DFT results

Al2Si2O7 (P-31m, #162) was studied in r²SCAN, where its cell volume per atom equals 11.2 Å³/atom.